First-principles data

PBEsol (partly with r2SCAN force constants) + T-matrix and Boltzmann transport gives Ga on C's site in 3C-SiC (F-43m) (charge +2, 3 unpaired electrons, no free-carrier scattering, 1e20 defects/cm³) (remark: the same calculation in r2SCAN missed its lab check on dopants that give free carriers; the defect's scattering is probably a little low; leaves out scattering by the defect's spin or reorientation; from a small supercell, whose images affect the defect strongly) a mean phonon-defect scattering rate from the force-constant change alone (2 THz) of 0.27 ns⁻¹, a mean phonon-defect scattering rate from the force-constant change alone (3 THz) of 1.5 ns⁻¹, a mean phonon-defect scattering rate from the force-constant change alone (4 THz) of 6.0 ns⁻¹, a mean phonon-defect scattering rate from the force-constant change alone (6 THz) of 210 ns⁻¹, a mean phonon-defect scattering rate from the force-constant change alone (8 THz) of 150 ns⁻¹ and a mean phonon-defect scattering rate from the force-constant change alone (12 THz) of 110 ns⁻¹. r2SCAN + T-matrix and Boltzmann transport gives F_O in corundum (aluminium oxide) (charge +1, no free-carrier scattering, 1e20 defects/cm³) (remark: this method missed its lab check on dopants that give free carriers; the defect's scattering is probably a little low) a mean phonon-defect scattering rate from the force-constant change alone (2 THz) of 0.15 ns⁻¹, a mean phonon-defect scattering rate from the force-constant change alone (3 THz) of 0.81 ns⁻¹, a mean phonon-defect scattering rate from the force-constant change alone (4 THz) of 2.8 ns⁻¹, a mean phonon-defect scattering rate from the force-constant change alone (6 THz) of 19 ns⁻¹, a mean phonon-defect scattering rate from the force-constant change alone (8 THz) of 41 ns⁻¹ and a mean phonon-defect scattering rate from the force-constant change alone (12 THz) of 78 ns⁻¹. r2SCAN + T-matrix and Boltzmann transport predicts that B_C in diamond (carbon) (neutral, 1 unpaired electron, 1e20 defects/cm³) (remark: this method missed its lab check; leaves out scattering by the defect's spin or reorientation; the change in the bonds probably reaches beyond the atoms calculated; rough, as its electronic state depends on the k-points; the force constants are rough; sensitive to a small gap between the defect's levels) has a mean phonon-defect scattering rate from the force-constant change alone (4 THz) of 0.18 ns⁻¹, a mean phonon-defect scattering rate from the force-constant change alone (6 THz) of 0.82 ns⁻¹, a mean phonon-defect scattering rate from the force-constant change alone (8 THz) of 2.4 ns⁻¹, a mean phonon-defect scattering rate from the force-constant change alone (12 THz) of 11 ns⁻¹, a mean phonon-defect scattering rate from the force-constant change alone (16 THz) of 60 ns⁻¹ and a mean phonon-defect scattering rate from the force-constant change alone (24 THz) of 49 ns⁻¹.